Computed values

Zr4TaB2 (P63/mmc) was studied in r²SCAN, where its density equals 7.40 g/cm³, its energy above competing phases equals 114 meV/atom, its cohesive energy equals 6.52 eV/atom and its states at Fermi level equals 0.52 per eV per atom.
Within r2SCAN+rVV10, WSe5 (P-1, no. 2) is found to have a formation energy of -0.28 eV per atom.
Within r²SCAN, AgAl3As2Se2 (P-4m2, no. 115) is found to have a magnetic moment of 0.00 μB per atom.
Within r²SCAN, the (211) surface of CaIn (Pm-3m) is found to have a work function of 3.29 eV.